DFT results

a (112̄0)-oriented rhombohedral Li₂RbSbBr₆ surface (space group R3̄, rhombohedral) (10.3 Å thick film) was studied in r2SCAN meta-GGA, where its EA equals 3.78 eV.
The (110) facet of ordered Sn$_{0.4}$Ge$_{0.2}$Si$_{0.4}$ (space group C2/m) (d$_{slab}$ = 8.2 Å, hydrogen termination) was studied in HSEsol (remark: doubtful: this k-mesh is coarse for a metal), where its EA equals 3.20 eV.
The (100) facet of Ca$_4$GeS$_5$ (space group I4) (13.3 Å thick) was studied in DFT (PBEsol), where its EA equals 2.40 eV.
The (001) surface of Li2SnF6 (space group P42/mnm) (18.4 Å film) was studied in LAK, where its EA equals 2.88 eV.
Within r2SCAN meta-GGA, the (010) facet of cesium diiodobromide (space group Pnma) (13.1 Å thick) is found to have an EA of 3.80 eV.
The (100) facet of InAl$_2$NP$_2$ (space group I-4m2) (9.4 Å thick) was studied in DFT (PBEsol), where its EA equals 4.28 eV.
A two-dimensional crystal of ZnPS$_3$ (space group R-3) (number of layers: 4) was studied in BEEF-vdW, where its EA equals 4.43 eV.
The (100) facet of CsHO (space group Pnma) (11.0 Å thick) was studied in DFT (PBEsol), where its EA equals 0.78 eV.
a (112̄0)-oriented rhombohedral BiLi₂RbCl₆ surface (space group R3̄, rhombohedral) (9.9 Å thick film) was studied in HISS, where its EA equals 3.29 eV.
Within HSE06 hybrid DFT, the (11-20) facet of cesium hexafluorobromate(V) (space group R-3m) (8.6 Å thick) is found to have an EA of 4.09 eV.
The (11-20) facet of LaNiO$_6$I (space group P312) (7.8 Å thick) was studied in HSE12s, where its EA equals 4.73 eV.
The (110) facet of Pb$_3$Se$_2$Te (space group P2/m) (11.4 Å thick) was studied in HSEsol, where its EA equals 4.12 eV.
Within r2SCAN meta-GGA, the (11-20) facet of strontium metatantalate (space group P-31m) (7.9 Å thick) is found to have an EA of 3.09 eV.
Within LAK, the (10-10) facet of KRhSe$_2$ (space group P-3m1) (13.2 Å thick) is found to have an EA of 3.07 eV.
The (010) facet of AgSnInSe$_3$ (space group Cmcm) (13.4 Å thick) was studied in r2SCAN+rVV10, where its EA equals 3.96 eV.
Within DFT (PBEsol), the (10-10) facet of MgCd$_3$Zn$_2$S$_6$ (space group P31m) (12.0 Å thick) is found to have an EA of 4.10 eV.